Computed values

trigonal Ga<sub>3</sub>PAsSb (11-20) (P3m1, #156), 8.1 Å film by MACE-MPA-0 (machine-learned potential) → surface energy σ 0.47 J/m²
orthorhombic Au<sub>2</sub>O<sub>3</sub> (0 1 0) (Fdd2, #43), 12.8 Å film by r2SCAN+D4 (remark: doubtful: it includes the strain energy of another functional's geometry) → surface energy σ 1.57 J/m²
half-Heusler ScPdSb (1 1 0), 4.4 Å film by PET-OMAD-S (machine-learned potential) → surface energy σ 1.27 J/m²
monoclinic CrF<sub>2</sub> (0 0 1) (P2<sub>1</sub>/c, #14), 11.8 Å film by DFT-r2SCAN (remark: doubtful: it includes the strain energy of another functional's geometry) → surface energy σ 1.06 J/m²
epsilon-In<sub>2</sub>S<sub>3</sub> (0001), 8.8 Å film by PET-OMat-S (machine-learned potential) → surface energy σ 0.02 J/m²
In4GaP2As3 (Imm2), (100) surface, 6.4 Å film by DFT-r2SCAN (remark: doubtful: it includes the strain energy of another functional's geometry) → surface energy σ 0.69 J/m²
orthorhombic Ni<sub>2</sub>AlAs (0 1 0) (Pmc2<sub>1</sub>, #26), 11.1 Å film by MACE-MPA-0 (machine-learned potential) → surface energy σ 0.87 J/m²
tetragonal Al<sub>2</sub>Cd (1 0 0) (I4/mmm, #139), 10.6 Å film by DFT-PBEsol (remark: doubtful: it includes the strain energy of another functional's geometry) → surface energy σ 0.82 J/m²
tetragonal Sc<sub>3</sub>InN<sub>4</sub> (1 1 0) (P4/mmm, #123), 11.3 Å film by DFT-PBE (remark: doubtful: it includes the strain energy of another functional's geometry) → surface energy σ 0.94 J/m²
wurtzite GaAs (10-10), 3.4 Å film by CHGNet 0.3.0 (machine-learned potential) → surface energy σ 0.26 J/m² [lab value: GaAs (F-43m): surface energy = 0.87 J/m² ((110) face, fracture energy, fracture experiments)]
theta-Al<sub>2</sub>Cu (1 0 1) (I4/mcm, #140), 5.7 Å film by DFT (LDA) (remark: doubtful: it includes the strain energy of another functional's geometry) → surface energy σ 1.35 J/m²
trigonal AlGaN<sub>2</sub> (11-20) (P3m1, #156), 7.9 Å film by DFT-PBE (remark: doubtful: it includes the strain energy of another functional's geometry) → surface energy σ 2.01 J/m²
orthorhombic TiTaW<sub>2</sub> (0 1 0) (Cmm2, #35), 4.5 Å film by DFT (LDA) → surface energy σ 2.97 J/m²
orthorhombic AgCuAu<sub>2</sub>Sn<sub>2</sub> (1 0 0) (Immm, #71), 6.1 Å film by PW91 (remark: doubtful: it includes the strain energy of another functional's geometry) → surface energy σ 0.83 J/m²
orthorhombic YSc<sub>3</sub>InN<sub>5</sub> (0 1 0) (Imm2, #44), 6.9 Å film by DFT-PBEsol → surface energy σ 1.12 J/m²
rhombohedral ZrVWC<sub>2</sub> (11-20) (R3m, #160), 6.2 Å film by DFT-PBEsol → surface energy σ 3.13 J/m²
monoclinic InGaAlP<sub>3</sub> (0 1 0) (Cm, #8), 8.0 Å film by WC (remark: doubtful: it includes the strain energy of another functional's geometry) → surface energy σ 0.84 J/m²
LiBe2PbGe (P4/nmm), (100) surface, 5.9 Å film by DFT-PBEsol (remark: doubtful: it includes the strain energy of another functional's geometry) → surface energy σ 0.58 J/m²
Na2ThF6 (P-62m), (10-10) slab, 10.4 Å film by DFT-PBEsol → surface energy σ 0.24 J/m²
quartz-type GeO<sub>2</sub> (0001), 9.5 Å film by DFT-PBEsol → surface energy σ 0.63 J/m²
trigonal Nb<sub>2</sub>CN (11-20) (P3m1, #156), 9.8 Å film by DFT-PBE (remark: doubtful: it includes the strain energy of another functional's geometry) → surface energy σ 1.46 J/m²
LiBGeO4 (I-4), (100) surface, 4.5 Å film by DFT-PBEsol → surface energy σ 1.41 J/m²
rhombohedral Ga<sub>4</sub>AlP<sub>4</sub>As (11-20) (R3m, #160), 7.8 Å film by WC (remark: doubtful: it includes the strain energy of another functional's geometry) → surface energy σ 0.85 J/m²
rhombohedral Ti<sub>4</sub>C<sub>3</sub>N (11-20) (R-3m, #166), 7.6 Å film by DFT-PBE → surface energy σ 3.38 J/m²
trigonal InGaSb<sub>2</sub> (11-20) (P3m1, #156), 11.1 Å film by PET-MAD-S 1.6+D3(BJ) (machine-learned potential) → surface energy σ 0.54 J/m²
RuCoSi2 (P21), (001) surface, 4.6 Å film by DFT-r2SCAN (remark: doubtful: it includes the strain energy of another functional's geometry) → surface energy σ 2.13 J/m²
half-Heusler NbFeSb (1 1 0), 10.4 Å film by PET-OMat-S (machine-learned potential) → surface energy σ 1.72 J/m²
monoclinic SnGeSb<sub>2</sub>Te<sub>5</sub> (0 1 0) (Cm, #8), 12.4 Å film by PET-MAD-S 1.6 (machine-learned potential) → surface energy σ 0.11 J/m²
tetragonal YLuV<sub>2</sub>O<sub>8</sub> (1 0 0) (I-4m2, #119), 7.1 Å film by PET-MAD-S 1.6+D3(BJ) (machine-learned potential) → surface energy σ 0.77 J/m²
SnSi2CGe2 (Imm2), (100) surface, 7.7 Å film by DFT-PBE → surface energy σ 1.05 J/m²
monoclinic CdSnO<sub>3</sub> (1 0 0) (C2/m, #12), 17.4 Å film by PBE+D3 (remark: doubtful: it includes the strain energy of another functional's geometry) → surface energy σ 0.97 J/m²
tetragonal LaPt<sub>2</sub>GeSi (1 0 0) (P4/nmm, #129), 4.4 Å film by DFT-PBEsol (remark: doubtful: it includes the strain energy of another functional's geometry) → surface energy σ 1.38 J/m²